r2SCAN meta-GGA run on half-Heusler LiAlGe, elements: metals finished: energy of the cheapest swap of two unlike atoms = 1.51 eV
the study of a defect (r2SCAN, along one configuration coordinate) run on Al1 Be15 Cu1 Mg7 Te32 Zn8 (P-42m, #111), Li incorporated on the Be sublattice (Li_Be) finished: room-temperature width of the acceptor's emission band = 0.23 eV, defect's Huang-Rhys factor = 3.5
r2SCAN meta-GGA run on B4 Bi1 Cd1 Hf3 (P3m1, #156) finished: volume = 15 Å³ per atom
r2SCAN, against HSE06's band edges run on O12 Si5 Ti1 (C2, #5), interstitial H (H_i) finished: defect's donor level, below the conduction-band bottom = 1.85 eV, defect's deepest level, from the nearer band edge = 1.85 eV, defect's acceptor level, above the valence-band top = 4.89 eV, formation energy of interstitial H⁺ at the valence-band top, from H2 gas = -2.41 eV
r2SCAN meta-GGA run on GaGeIr2O8 (Immm) finished: shear modulus = 116 GPa, Young's modulus = 302 GPa
r2SCAN meta-GGA run on Mg7 Sc1 Sn1 Y1 (P4/mmm, #123) finished: volume = 24 Å³ per atom
r2SCAN meta-GGA run on Mg3 Ni4 O24 Sc1 Ti8 (R-3, #148) finished: volume = 10 Å³ per atom
r2SCAN meta-GGA run on La2 Ni2 Zn1 (Immm, #71) finished: volume = 20 Å³ per atom
RPBE run on Cd5 Cu2 In1 S8(110) surface (P-42m, #111), slab: large finished: adsorption energy of COOH by RPBE = -0.82 eV, adsorption energy of HCOO by RPBE = -0.19 eV, adsorption energy of COOH less that of HCOO by RPBE = -0.63 eV
r2SCAN meta-GGA run on B1 Li1 S2 (Pna2_1, #33) finished: bulk modulus = 72 GPa
r2SCAN meta-GGA run on Tl3PaF8 (Pm-3m), (100) surface finished: surface energy = 0.2 J/m²
derived from HSE06, and from the study of doping limits (r2SCAN, against HSE06's band edges) run on Li2 Mg1 Se2 Si1 Te2 (Pc, #7) finished: span between the two doping limits = 0.74 eV
r2SCAN meta-GGA run on pyrite-type PdSe2 finished: formation energy = -0.3 eV per atom
r2SCAN meta-GGA run on B6 Ni9 Sr2 (R-3c, #167) finished: shear modulus = 51 GPa, Young's modulus = 138 GPa
r2SCAN meta-GGA run on Ga1 Lu4 Te3 (P2/c, #13) finished: formation energy = -1.2 eV per atom
r2SCAN meta-GGA run on B2 ScAl finished: formation energy = -0.5 eV per atom